Simulation summary

VOF₂ (vanadium oxydifluoride) (P1)
functional: r²SCAN+U
K/μ: 0.66
compressional wave velocity: 5.09 km s⁻¹
S-wave velocity VS: 3.60 km s⁻¹
average acoustic velocity: 3.90 km s⁻¹
ΘD: 502 K
κ_min: 1.3 W/(m·K)

Sr₂NF (strontium nitride fluoride) (Fd3̄m)
functional: r2SCAN
K/μ: 1.59
compressional wave velocity: 4.99 km s⁻¹
S-wave velocity VS: 2.92 km s⁻¹
average acoustic velocity: 3.24 km s⁻¹
ΘD: 362 K
κ_min: 0.85 W/(m·K)

MnCu₃ (P6₃/mmc)
functional: r2SCAN
remark: metallic, and in good metals electrons carry most of the heat
K/μ: 2.73
compressional wave velocity: 4.96 km s⁻¹
S-wave velocity VS: 2.46 km s⁻¹
average acoustic velocity: 2.76 km s⁻¹
ΘD: 356 K
κ_min: 1.0 W/(m·K)

BaAu₂GeS₄ (C222₁)
functional: r2SCAN
K/μ: 2.51
compressional wave velocity: 2.94 km s⁻¹
S-wave velocity VS: 1.50 km s⁻¹
average acoustic velocity: 1.68 km s⁻¹
ΘD: 171 K
κ_min: 0.39 W/(m·K)